First-principles data

Task: estimate the LDA result for the MoTi(010) surface (space group #65) (4.6-Å-thick slab).
Answer: work function 4.86 eV

Q: What does PBE give for the (010) surface of TiNbB2 (space group Amm2) (8.2 Å film)?
A: The work function is 3.89 eV.